Computed values

Formula & Symmetry & System & Method & DFT-RPBE adsorption energy E_ads of F [eV] & DFT-RPBE NH3 adsorption energy [eV] & RPBE ΔΔE_ads (F − NH3) [eV] \\
\hline
LaYPb6 & Fm-3m & (111) surface, slab: large & RPBE & -1.92 & -0.73 & -1.20 \\